Computed values

* Zr(NEtMe)4 adsorbed on TiN(111), with a full layer of O in the places of the next N, coverage 0.68 per nm², intact: vdW-DF2 (remark: an idealized termination; a bond of the surface opens) closest bonding distance of adsorbate N to surface Ti 2.09 angstrom
* SiH2(NHtBu)2 adsorbed on bare anatase TiO2(101), not dissociated, surface concentration 0.52E14 cm-2: r2SCAN+rVV10 (remark: at best metastable, as a reacted form is lower in r2SCAN+rVV10) closest bonding distance of adsorbate N to surface Ti 2.39 angstrom, largest Si-N bond length change upon adsorption 0.087 angstrom, largest C-N bond length change upon adsorption 0.070 angstrom, largest Si-H bond length change upon adsorption -0.019 angstrom